Computed values

compound & symmetry & system & theory & remark & electron band mass [m₀] \\
\hline
cubic Mg$_{4}$TiSiO$_{8}$ & No. 216 & - & PBEsol & doubtful & 3.66 \\
rhombohedral Sc$_{4}$InN$_{5}$ & No. 166 & +0.75% [11-20] uniaxial strain & PBEsol & doubtful & 0.36 \\
orthorhombic HfSnZr$_{2}$O$_{6}$Se$_{2}$ & No. 42 & - & PBE & - & 0.39 \\
rhombohedral Al$_{5}$P$_{3}$Sb$_{2}$ & No. 160 & - & PBEsol & doubtful: the gap is so narrow that the bands may be inverted & 0.34 \\
monoclinic CdZnS$_{2}$ & No. 8 & strained +3.6% in shear between [100] and [010] & PBEsol & - & 0.14 \\
NaAlTe2 & I4/mcm & +4.5% uniaxial strain along [100] & SCAN & - & 0.31 \\
CdMgSn2O6 & R3 & -2.4% biaxial strain in the (11-20) plane & PBE & - & 0.23 \\
rhombohedral GaBN$_{2}$ & No. 160 & under 10 GPa & MS2 & - & 0.43 \\
NaLa2FeO6 & R-3 & -1% biaxial strain in the (11-20) plane & LAK & doubtful & 1.92 \\
tetragonal ScAlN$_{2}$ & No. 115 & - & r2SCAN & - & 0.62 \\
demicheleite-(I) (bismuth sulfoiodide) & No. 62 & -4.5% strain along [100], no Poisson relaxation & LDA & - & 0.26 \\
orthorhombic B$_{2}$NP & No. 38 & under 3 GPa & r²SCAN+D4 & - & 0.40 \\